Formula  Case  Method  Remark  Mean length of the stretching bonds [Å]
hydroxylated α-cristobalite SiO2(101) (single silanols, 4.9 OH/nm²)  band of the C-C stretch of CH2 bonded to two C (mixed with the skeletal bend at CH2 bonded to two C; C-C stretch of CH2 bonded to C and N; one mode per cell) at the reacting site after the step O-H* + SiMe3(NC4H8) → O-SiMe2(NC4H8)* + CH4, 1.6 nm² per periodic cell  rev-vdW-DF2  the product may have lower forms  1.552